Calculated properties

We ran B2GP-PLYP-D3(BJ)//ωB97X-D3(BJ) on the gas-phase dissociative electron attachment e⁻ + SnMe3(NCO) → SnMe3 + NCO⁻ (remark: not checked against measurements) and found that its Eth (thermochemical, 0 K) is 0.73 eV.
We ran ωB97X-D3(BJ) on gaseous GaHI (name: hydridoiodogallium) and found that its harmonic frequency 1 of 3 (lowest to highest) is 255 cm-1, its harmonic frequency 2 of 3 (lowest to highest) is 519 cm-1 and its harmonic frequency 3 of 3 (lowest to highest) is 1813 cm-1.
When CH2CH(C)O* + O* -> CHCH(C)O* + OH* on Rh (211) is calculated with harmonic transition-state theory on r2SCAN+rVV10//rev-vdW-DF2 (remark: the same calculation in rev-vdW-DF2 missed its lab check on barriers; the slab's lower magnetic state isn't used), the common logarithm of the rate constant of the forward reaction in s⁻¹ per site, at 200 °C and unit coverages is -2.0, the common logarithm of the rate constant of the forward reaction in s⁻¹ per site, at 300 °C and unit coverages is 0.7, the common logarithm of the rate constant of the forward reaction in s⁻¹ per site, at 400 °C and unit coverages is 2.5 and the log10 of the site-normalized backward rate constant in s⁻¹ at unit coverages, 300 °C is 0.6.
When gaseous SiH3 (name: silyl radical) is calculated with ωB97X-D3(BJ), the zero point energy (ZPE) is 0.584 eV.
We ran ωB97M-V//ωB97X-D3(BJ) on the gas-phase dissociation HfCp(NH2)2⁺ → HfCp(NH2) + NH2⁺ (remark: not checked against measurements; spin-contaminated) and found that its dissociation energy at 0 K is 9.98 eV.
When the B + I system (two neutral atoms in free space) (unrestricted formalism, lowest electronic state obtained) is calculated with scalar-relativistic r2SCAN, the excess of α over β electrons at an interatomic distance of 0.5 Å is 2, the excess of α over β electrons at an interatomic distance of 0.6 Å is 2, the excess of α over β electrons at an interatomic distance of 0.7 Å is 2, the excess of α over β electrons at an interatomic distance of 0.8 Å is 2, the excess of α over β electrons at an interatomic distance of 0.9 Å is 2 and the excess of α over β electrons at an interatomic distance of 1 Å is 2.
We ran RPBE ΔSCF on r2SCAN+rVV10 geometries on an F atom (bonded to 3 Cu of the surface; one of 3 alike) of reacted BrF3 (split into Br (on Cu) and 3 × F (on Cu)) on adsorbate-free Cu(111) (areal coverage of 1.14 per square nanometer) (remark: its lab check passed, but had no case like this; other products may be lower) and found that its F 1s binding energy (referenced to the Fermi level, calibrated to one measured line) is 683.07 eV.
We ran HSE06 hybrid DFT on an O vacancy in amorphous Ga-Zn oxide (Ga:Zn = 5:1) (mean over samples, Fermi level at the conduction band minimum, against ½O2) (remark: a learned potential made the glass; not checked against measurements) and found that its ΔEf of the most stable configuration among the sites, q = +2 is 3.47 eV and its ΔEf of the most stable configuration among the sites, q = 0 is 2.75 eV.
When the AlCl3 + ScBr3 → AlBrCl3 + ScBr2 reaction with all species adsorbed on Al/Sc-terminated Al3Sc(111) is calculated with r2SCAN+rVV10//rev-vdW-DF2 (remark: the same calculation in rev-vdW-DF2 missed its lab check; only an estimate, as no saddle converged; further bonds break past the saddle; the top lies below the separated reactants or products), the barrier height from the separately adsorbed reactants is 0.63 eV.
We ran scalar-relativistic r2SCAN on the K + La system (two neutral atoms in free space) (lowest-energy state found, ratio of the interatomic potential to the unscreened nuclear repulsion) (remark: not checked against measurements; r2SCAN's free La atom has a configuration that isn't the lowest in CCSD(T)) and found that its screening function φ(1 Å) is 0.0116, its screening function φ(1.1 Å) is 0.00867, its screening function φ(1.2 Å) is 0.00645, its screening function φ(1.3 Å) is 0.00493, its screening function φ(1.4 Å) is 0.00378 and its screening function φ(1.5 Å) is 0.00291.
When brittle cleavage parallel to the (110) crystallographic plane of lead monosulfide (Fm-3m, #225) (lead and sulfur in the top layer of each fracture surface, split between planes spaced 2.11 Å apart) is calculated with r2SCAN+rVV10 on r2SCAN geometries (remark: not checked against measurements), the unrelaxed work of separation (both surfaces combined) is 1.554 J m⁻² and the peak cohesive stress in unrelaxed cleavage, approximated by the stress at r2SCAN's peak-stress opening is 8.34 GPa.
When Mg on Si's site next to interstitial H in β-Si3N4 (P63/m) (charge 0, Cs symmetry, local vibrational mode: the 3rd highest of 3 found about its light atoms, mostly of atoms other than the defect's H, in a phonon gap) is calculated with RPBE at r2SCAN's lattice (remark: its lab check passed, but had no case like this; may lie within the host's longitudinal optical band), the harmonic vibrational wavenumber is 759 cm-1.
When a Cl atom (in Cl3Ti; bonded to Ti; one of 2 alike) of the adsorbed product of the step O-H* + TiCl4 → O-TiCl3* + HCl on hydroxylated anatase TiO2(001), with 4.7 terminal OH per nm² (coverage 0.78 per nm²) is calculated with r2SCAN ΔSCF on r2SCAN+rVV10 geometries (remark: its lab check passed, but had no case like this; the real surface's full reconstruction is left out; the product may have lower forms), the Cl 2p3/2 XPS binding energy referred to the vacuum level of the surface before adsorption and calibrated to a single measured peak is 203.96 eV.
When a Cl atom (bonded to Nb; Cl-Nb 2.26 Å) of intact adsorbed NbCl5 on H–Si(100)(2×1) with one Si–H bond per dimer atom (areal coverage of 0.85 per square nanometer) is calculated with HSE06 ΔSCF on r2SCAN+rVV10 geometries (remark: its lab check passed, but had no case like this; less sure, as electrons probably drifted into a level that the hole pulls down), the Cl 2p3/2 XPS binding energy referred to the vacuum level of the surface before adsorption and calibrated to a single measured peak is 204.46 eV.
We ran transition-state theory on r2SCAN+rVV10 on the reaction C4H10O3P* + H2 → BuPO3H2 + H* at a full inhibitor layer of butylphosphonic acid (bound by BuPO3H2 → PC4H10O3* + ½ H2; 5.7 per nm²) on bare Ru(0001) (1.57 nm² cell, gas at 10 Pa) (remark: this method missed its lab check on layers' densities and losses) and found that its log10 of the backward rate constant (s⁻¹) at 250 °C is 12.0 and its log10 of the reactive uptake coefficient at 250 °C is -9.2.
When the gas-phase dissociative electron attachment e⁻ + Nb(NtBu)Cl → NbCl + NtBu⁻ is calculated with ωB97M-V//ωB97X-D3(BJ) (remark: not checked against measurements), the Eth (thermochemical, 0 K) is 5.03 eV.
When an H atom (neighbours Zn at 1.65 Å (which has 3 O); nearest O at 2.73 and 2.78 Å) at an O vacancy holding one H (charge 0; as H on metal; the missing O was bonded to 2 In and 2 Zn; nearest metals Zn at 2.0 Å, In at 2.1 Å, In at 2.4 Å, Zn at 3.0 Å and Zn at 3.1 Å) in indium zinc oxide (amorphous, 1 In per 3 Zn) is calculated with HSE06 on r2SCAN geometries (remark: not checked against measurements; a learned potential made the glass; this form is never the stable one in HSE06), the Fermi contact term of the ¹H hyperfine interaction is 102 MHz, the ¹H hyperfine coupling tensor principal component (smallest in magnitude) is 98.0 MHz, the middle eigenvalue of the ¹H hyperfine matrix (ordered by magnitude) is 99.0 MHz and the ¹H hyperfine interaction along the principal axis of strongest coupling is 109 MHz.
When CH3CH(CH3)CH3 adsorbed on Al/Rh-terminated RhAl(110) is calculated with optB88-vdW//rev-vdW-DF2 (remark: the same calculation in rev-vdW-DF2 missed its lab check on binding energies), the harmonic free energy of adsorption at 10 Pa and 200 °C is 0.55 eV, the harmonic free energy of adsorption at 10 Pa and 300 °C is 0.77 eV and the harmonic free energy of adsorption at 10 Pa and 400 °C is 1.00 eV.
We ran LDA on r2SCAN geometries on the antiphase boundary on (110) in BAs (F-43m) (after sliding sideways from the ideal structure, under 2% compressive biaxial strain in the plane) (remark: not checked against measurements) and found that its fault energy per unit area is 336 mJ/m².
We ran rev-vdW-DF2 on the NbSi2(10-12) slab with one Hf atom substituted at the Nb site 1.2 Å below its Si-terminated surface (remark: this method missed its lab check on pure metals) and found that its substitution energy E_sub (Hf on the Nb site, elemental solid reference states) is -0.08 eV and its impurity segregation energy, E(this site) − E(same site type 4.1 Å deep) is -0.31 eV.
We ran B2GP-PLYP-D3(BJ)//ωB97X-D3(BJ) on the gas-phase dissociative electron attachment e⁻ + Si(OMe)2(OEt) → Si(OMe)(OEt) + OCH3⁻ (remark: not checked against measurements) and found that its Eth (thermochemical, 0 K) is 1.36 eV.
We ran r2SCAN + Landauer transport on substitutional Mn on Cu sites at the θ-CuAl2 (101)[010] symmetric tilt boundary (1.08 at/nm² of solute) (remark: this method missed its lab check on pure metals' clean boundaries; a lower structure of the clean boundary exists; the solute hardly binds there; the solute's site lies off the boundary plane; what a magnetic solute adds depends strongly on the functional; the functionals differ on the solute's moment; may not be converged) and found that its AR_↑ is 1.40 fΩ m² and its spin-down resistance-area product is 1.64 fΩ m².
We ran HSE06 hybrid DFT on a vacancy of Hf next to a vacancy of O in HfO2 (Pca21) (in its lowest form at each charge) (remark: not checked against measurements) and found that its change in charged-state formation energy at EF = VBM, q = -2, hydrostatic ΔV/V = -1.5% is 120 meV, its change in charged-state formation energy at EF = VBM, q = -2, hydrostatic ΔV/V = +1.5% is -132 meV, its strain-induced shift in formation energy under -2% in-plane biaxial strain on (001), q = -2, EF = E_VBM is -134 meV, its strain-induced shift in formation energy under +2% in-plane biaxial strain on (001), q = -2, EF = E_VBM is -112 meV, its formation energy change ΔE_form at the VBM for defect charge -2 (uniaxial stress ∥ [100], -1% strain) is -26 meV and its formation energy change ΔE_form at the VBM for defect charge -2 (uniaxial stress ∥ [100], +1% strain) is 10 meV.
We ran DFT (PBEsol) on wurtzite Al0.67Sc0.33N with P on 2.08% of the anion sites (stress-free, one quasi-random Al32Sc16PN47 cell, single domain) (remark: not checked against measurements) and found that its C11 is 290 GPa, its C12 is 148 GPa, its C13 is 127 GPa, its C33 is 191 GPa and its C44 is 94 GPa.
We ran ωB97M-V//ωB97X-D3(BJ) on the gas-phase dissociation CuCp(NH3) → Cu(NH3) + Cp (remark: not checked against measurements) and found that its BDE(0 K) is 3.27 eV.
We ran r2SCAN+rVV10 on rescaled r2SCAN geometries on the H–vacancy complex in rhenium (P6_3/mmc, #194) (nearest neighbors of H: 3 Re) and found that its Eb of interstitial H to the vacancy (no ZPE, Eb > 0 for attraction) is 0.42 eV and its Eb(H–vacancy) for interstitial H (positive = bound, incl. r²SCAN ZPE) is 0.39 eV.
When SiClI3(ads) → SiClI2(ads) + I(ads) on Si-terminated tetragonal MoSi2(112) is calculated with harmonic transition-state theory on optB88-vdW//rev-vdW-DF2 (remark: the same calculation in rev-vdW-DF2 missed its lab check on barriers; an adsorbate has partly split; the saddle is mainly another motion than the bond's breaking; further bonds break past the saddle), the log₁₀ of the forward rate constant kf (s⁻¹) at 200 °C is 11.4, the log₁₀ of the forward rate constant kf (s⁻¹) at 300 °C is 11.6 and the log₁₀ of the forward rate constant kf (s⁻¹) at 400 °C is 11.8.
We ran DFT-LDA on Li-B co-doped wurtzite ZnO with 8.33% Li and 8.33% B on the cation sites (fully relaxed, single Zn40Li4B4O48 SQS) (remark: the same calculation in r2SCAN+rVV10 missed its lab check) and found that its basal-plane high-frequency permittivity ε∞,11, 3 ∥ c is 4.44 and its out-of-plane optical dielectric constant (parallel to c) is 4.53.
We ran r2SCAN ΔSCF on Ga on In's site next to interstitial H in bixbyite In2O3 (Ia-3) (charge +1, on the In site with 6 O at 2.13 to 2.23 Å, atom: In with 6 O at 2.16 to 2.21 Å, 2.3 Å from the defect) (remark: such values missed their lab check, which had only other elements) and found that its indium 3d core-electron binding energy minus its value at the same site in the defect-free lattice is 0.57 eV, its In 3d binding energy minus its site-averaged value in the defect-free lattice is 0.58 eV, its initial-state contribution to the In 3d core-level shift relative to the same site in the perfect crystal is 0.57 eV and its screening contribution to the In 3d binding-energy shift with respect to the corresponding site in the pristine crystal is 0.00 eV.
We ran rev-vdW-DF2//r2SCAN+rVV10 on the reaction [C4H7O]* + Mo(CO)6 → [C4H7O]Mo(CO)5* + CO at a full inhibitor layer of butanal (bound by butanal → C4H7O* + ½ H2; 4.0 per nm²) on clean tungsten (110) surface (in-plane cell area 1.48 nm²) (remark: not checked against measurements; the separated products may be too high) and found that its reaction energy from the separated reactants to the separated products is 1.59 eV.
When the post-reaction complex for the gas-phase ligand metathesis Zn(C2H5)2 + AlH3 → ZnH(C2H5) + AlH2(C2H5) (singlet state) is calculated with PBE0-D3(BJ)//ωB97X-D3(BJ) (remark: not checked against measurements), the relative enthalpy ΔH at 298 K (isolated reactants taken as zero) is -129.7 kJ mol⁻¹.
We ran r2SCAN+rVV10 on AlMe2Cl adsorbed on hydroxylated rutile SnO2(110), with 4.7 terminal OH and 4.7 bridging OH per nm² (0.78 intact molecules per nm²) (remark: at best metastable, as a reacted form is lower in r2SCAN+rVV10; a bond of the surface opens) and found that its adsorbate net charge from Bader analysis is 0.09 e and its adsorption-induced change in vacuum level, ΔE_vac is 0.47 eV.